First-principles data

Task: estimate the r2SCAN+SOC result for a two-dimensional (2D) nanosheet of NiNb2S4Se2.
Answer: work function 5.50 eV

Task: estimate the r2SCAN result for a neutral Sn vacancy (site 5 of 8) in Sn8Ge2S9Se in P1 (40-atom cell).
Answer: theoretical gap between filled and empty levels 0.000 eV

Q: What does mBEEF give for Si10C9Br in No. 156 (middle pair) (remark: doubtful: it includes the strain energy of another functional's geometry)?
A: The interaction energy of the pair (negative for attraction) is -0.868 eV.

Task: estimate the PET-OMAD-S (machine-learned potential) result for TiTa2Nb2 in No. 12.
Answer: volume 17.3 Å³/atom